Computed values

According to TASK, O vacancy with added H near the amorphous Al2O3/amorphous In3GaZn2O8 interface (1.3 Å into the a-Al2O3 from interface 1) (remark: one site in one model; shallow levels aren't counted; the passivant doesn't stay bonded at the defect; includes a wider rearrangement of the stack; its depth differs with its charge) has a stable charge with the Fermi level at the VBM of amorphous In3GaZn2O8 of 3 e and a stable charge with the Fermi level at the CBM of amorphous In3GaZn2O8 of 1 e. According to TASK, O interstitial near the amorphous HfO2/amorphous In3GaZn2O8 interface (a-HfO2 side, 5.9 Å from interface 1, nearest neighbors 2 Hf and 1 O (q = +2), 3 Hf (q = -2)) (remark: one site in one model; shallow levels aren't counted; includes a wider rearrangement of the stack; the defect moves or rebonds away from this site) has a stable charge with the Fermi level at the VBM of amorphous In3GaZn2O8 of 0.00 e and a stable charge with the Fermi level at the CBM of amorphous In3GaZn2O8 of -2 e.